First-principles data

bixbyite In$_2$O$_3$, H-C pair (H$_{\mathrm{i}}$–C$_{\mathrm{O}}$), N↑ − N↓ equivalent to 1 μB at q = 0 and 0 μB at q = -1 by hybrid DFT (HSE06) (remark: one charge is never the lowest (negative U); such energies were too low in their lab check) → Franck-Condon photoionization energy for electron release from charge -1 1.22 eV